PaCo₂Ir (space group P4/mmm)
functional: r2SCAN
average net Bader charge per Pa atom: 1.38 e
average net Bader charge per Co atom: -0.14 e
average net Bader charge per Ir atom: -1.11 e

LaIrAl₄ (space group Pmma)
functional: r2SCAN
interband ε_2 at 3 eV: 17
interband ε_2 at 5 eV: 10

NbNi₁₂Al₃ (space group P4/mmm)
functional: r2SCAN
stiffness coefficient c11: 300 GPa
stiffness coefficient c12: 161 GPa
stiffness coefficient c13: 169 GPa
stiffness coefficient c33: 284 GPa
stiffness coefficient c44: 148 GPa
stiffness coefficient c66: 141 GPa

La₅AsTe₄ (space group I4/mmm)
functional: r²SCAN+rVV10
mean imaginary dielectric constant ε₂ due to interband transitions at wavelengths of 800 to 2500 nm: 7.0

KPuCl₅ (space group C2/c)
functional: r²SCAN+rVV10
modulus of the Pu atomic spin moment with SO coupling: 3.64 μ_B
total spin moment (SOC included): 3.84 μB per formula unit

K2ErIO6 (space group R-3m)
functional: r2SCAN
NN I–O separation: 1.87 Å
NN Er–O separation: 2.14 Å
NN K–O separation: 2.68 Å

Y₆GeS₅ (space group C2/m)
functional: r2SCAN
barycentre of the filled part of the S 3p band referenced to the Fermi energy: -5.41 eV

Co₂PdPt₂ (space group C2/m)
functional: r2SCAN
N(E_F) including spin-orbit coupling: 0.76 per eV per atom

CaRhAuGa₂ (space group P4/nmm)
functional: r2SCAN
interband ε_2 at 0.5 eV: 80
interband ε_2 at 0.75 eV: 54
interband ε_2 at 1 eV: 45
interband ε_2 at 1.25 eV: 23
interband ε_2 at 1.5 eV: 17
interband ε_2 at 2 eV: 14

Cs₂Li₂P₂Se₆ (space group C2/m)
functional: r²SCAN+rVV10
per-atom electron population of the occupied Cs(5p) states: 6.0
occupied Cs 5p band centre relative to the VBM: -7.97 eV
per-atom electron population of the occupied P(3p) states: 3.0
per-atom electron population of the occupied Se(4p) states: 4.7
occupied Se 4p band centre relative to the VBM: -1.98 eV

MnP4O11 (space group P21/c)
functional: r²SCAN+U
formation enthalpy: -2.35 eV per atom

Fe₂RhGe (space group F4̄3m)
functional: r2SCAN
CIELAB lightness: 80
CIELAB a*: 2
colour coordinate b*: 13
CIE 1976 a,b chroma: 13

K₃Mn₂I₈ (space group R3̄m)
functional: r²SCAN+U+rVV10
electronic density of states at the Fermi level N(E_F): 0.53 per eV per atom

Lu₂Ni₁₂As₇ (space group P6̄)
functional: r2SCAN
bulk modulus B: 163 GPa

CoIr₃ (space group Pm3̄m)
functional: r2SCAN
mean Bader atomic volume of cobalt: 9.2 Å^3
mean Bader atomic volume of iridium: 15.0 Å^3

C₁₃H₈Co₂MoO₇ (space group P1̄)
functional: r²SCAN+rVV10 shifted to the HSE06 gap
calculated excess of the optical onset over the energy gap: 0.10 eV
E_onset (direct absorption, α = 10/μm): 2.51 eV
direct contribution to the absorption coefficient at 589 nm: 0.00 per μm
limiting efficiency of a 0.5-micrometre-thick solar cell based on the direct absorption spectrum: 11.7 %